DFT-r2SCAN predicts that the (001) surface of AcVO4 in I41/a has a surface energy σ of 0.71 J/m2. DFT-r2SCAN gives orthorhombic Sc₄GeS₂ (131) in Cmcm a surface energy σ of 1.07 J/m2.